First-principles data

Q: What does PBEsol give for La3Rh2AgIn3 in P-62m?
A: The formation energy per atom is -0.64 eV/atom.

Task: estimate the PBEsol result for CdPo in F-43m.
Answer: formation energy per atom -0.18 eV/atom

Q: What does TM give for NbPd8 in I4/mmm (remark: doubtful: it includes the strain energy of another functional's geometry)?
A: The formation energy per atom is -0.29 eV/atom.

Q: What does rVV10 give for Li4MgZnCd2As4 in I-42m (remark: doubtful: it includes the strain energy of another functional's geometry)?
A: The formation energy per atom is -0.53 eV/atom.

Task: estimate the r²SCAN result for Ga6NSb3As2 in Pm.
Answer: formation energy per atom -0.13 eV/atom

Q: What does PBEsol give for Cs2MgSnS4 in I-42m?
A: The formation energy per atom is -1.05 eV/atom.

Q: What does HSE06 give for HfGeO4 in I41/amd?
A: The formation energy per atom is -2.76 eV/atom.

Q: What does vdW-DF-cx give for SrNi2Si2N in I4/mmm (remark: doubtful: it includes the strain energy of another functional's geometry)?
A: The formation energy per atom is -0.84 eV/atom.

Task: estimate the MACE-MPA-0 (machine-learned potential) result for ScRu2Ga2 in P4/mbm.
Answer: formation energy per atom -0.50 eV/atom

Q: What does HSE06 give for In4Ga2SbP5 in C2/m?
A: The formation energy per atom is 0.03 eV/atom.

Task: estimate the SevenNet-0+D3(BJ) (machine-learned potential) result for Na5HCl3F in Cm.
Answer: formation energy per atom -1.75 eV/atom

Q: What does LDA give for UCo in I213 (remark: doubtful: it includes the strain energy of another functional's geometry)?
A: The formation energy per atom is -0.30 eV/atom.

Task: estimate the r²SCAN result for NiPdAu4Sn8 in C2/m.
Answer: formation energy per atom -0.14 eV/atom

Task: estimate the r2SCAN-L result for Ti2I5Br in Amm2 (remark: doubtful: it includes the strain energy of another functional's geometry).
Answer: formation energy per atom -1.15 eV/atom

Task: estimate the MS2 result for TiMoS4 in P-6m2 (remark: doubtful: it includes the strain energy of another functional's geometry).
Answer: formation energy per atom -1.05 eV/atom

Task: estimate the HSE06 result for Ga2Se2S3 in Cm.
Answer: formation energy per atom -0.45 eV/atom

Q: What does MACE-MPA-0 (machine-learned potential) give for Cd4MnS4Se in I-4?
A: The formation energy per atom is -0.63 eV/atom.

Q: What does PBEsol give for Rh3Ni in Pm-3m?
A: The formation energy per atom is 0.06 eV/atom.

Task: estimate the PBEsol result for silver antimony telluride in C2/m.
Answer: formation energy per atom -0.08 eV/atom
Experiment gives AgSbTe2 (Fm-3m) a formation enthalpy of -44.5 kJ/mol (298 K, EMF).

Q: What does r²SCAN give for InAl2PSb2 in P3m1?
A: The formation energy per atom is -0.26 eV/atom.

Q: What does rMS-RPBEl give for SnGeSiC7 in Cm (remark: doubtful: it includes the strain energy of another functional's geometry)?
A: The formation energy per atom is 0.72 eV/atom.

Q: What does HSE06 give for TiNb2Mo in F-43m (remark: doubtful: it includes the strain energy of another functional's geometry)?
A: The formation energy per atom is 0.03 eV/atom.

Task: estimate the WC result for Mg2SnGe2O8 in C2/m.
Answer: formation energy per atom -2.09 eV/atom

Task: estimate the PBEsol result for Y4Cu3AgSe8 in P3m1.
Answer: formation energy per atom -1.22 eV/atom